[r2SCAN+rVV10] fluorinated In2O3(111) surface of the bixbyite phase at a F coverage of 3.4 nm⁻², top In atom (originally bonded to 3 O and 3 F) carrying 1 hfac (the surface has 1 F fewer), simulation cell with a 1.78 nm² cross-section parallel to the surface (remark: a state may be metastable): Bader charge of the In atom = 2.01 e, total Bader charge on the ligands = -0.78 e, outward atomic displacement of In = 0.05 angstrom, bond length from the In atom to its nearest bonded surface atom = 2.10 angstrom, number of remaining In–surface bonds = 5